Q: What does DFT (r2SCAN) give for LaPS [Pnma] (T/K = 300)?
A: The lattice thermal conductivity along the a axis is 5.0 W/(m·K), the LTC along the b-axis is 7.4 W/(m·K) and the κL along c is 2.9 W/(m·K).

Task: estimate the r2SCAN and r2SCAN+rVV10 result for AgAlTeSe [I2₁2₁2₁].
Answer: highest polar longitudinal optical phonon frequency 368 1/cm

Task: estimate the HSE06 with spin–orbit coupling result for free holes in cubic GeSe.
Answer: Seebeck coefficient at 600 K and a carrier concentration of 1e+18 cm⁻³ 132 μV K⁻¹, Seebeck coefficient at 600 K and a carrier concentration of 1e+19 cm⁻³ 158 μV K⁻¹ and Seebeck coefficient at 600 K and a carrier concentration of 1e+20 cm⁻³ 87 μV K⁻¹

Q: What does r2SCAN+U give for FeCO3 [C2/c] (at 600 K)?
A: The frequency below which phonons contribute 50% of κL is 110 1/cm and the frequency below which phonons contribute 90% of κL is 252 1/cm.